Simulation summary

Formula  Space group  Functional  Remark  Result
Pd5Au2Cu  I4/mmm  r2SCAN+SOC  doubtful  N(E) within ~0.2 eV of EF 0.826 states/eV per atom
SbI₃Br₂Cl₆  #2  HSE06+D3(BJ)  -  atomic volume 32.1 Å^3/atom